Computed values

Q: What does r2SCAN give for a N_{O} center (site 1 of 3) in monoclinic LaIrO5 in C2/c (10% N-doped)?
A: The average DOS within approximately ±0.4 eV of the Fermi level is 0.376 states/eV per atom, the spin polarization ratio near the Fermi energy is 24.58 %, the total spin moment m_s of the cell is 1.179 μB and the highest spin moment of any atom is 0.281 μB.